First-principles data

According to r²SCAN on r²SCAN+rVV10 geometries, a surface Mo atom (bonded to H and 10 Mo; level with the adsorbate-free surface's top heavy atom; one of 3 alike) beside the adsorbed product of the step aniline → NHPh* + H* (aniline dissociates at a bond to H) on bare Mo(110) slab (areal coverage of 0.89 per square nanometer) (remark: the product may have lower forms) has a ground-state Bader charge of Mo of 0.14 e and a Bader charge of Mo with the core hole (hole charge included) of -0.31 e.